Simulation summary

Formula & Space group & Method & Principal refractive index at 589 nm (axis close to the bc-plane normal) & 589 nm refractive index for polarization 10° off the c-axis & RI at 589 nm (along b) \\
\hline
InTeI & P21/c, monoclinic & r²SCAN+rVV10 shifted to the HSE06 gap & 2.73 & 2.84 & 2.98 \\